First-principles data

HfAl₄C₄ [P3̄m1], temperature: 300, bands: hse06, doping: 20
functional: Boltzmann transport at a constant relaxation time (r2SCAN's bands fitted to HSE06's, with spin-orbit coupling)
S (p-type, 10²⁰ cm⁻³, 300 K, constant τ): 236 uV/K
inertial (conductivity) effective mass at 300 K with 10²⁰ holes/cm³: 1.46 mₑ
p-type N_v*K* at 300 K and a carrier density of 10²⁰ cm⁻³: 2.7
p-type PF_max (300 K, τ = 10 fs): 14.0 μW/(cm K²)
maximum p-type power factor along the best axis at 300 K (τ = 10 fs): 15.9 μW/(cm K²)
peak σS² along the most favourable axis relative to σS² along the least favourable axis at equal p-type doping (300 K): 1.6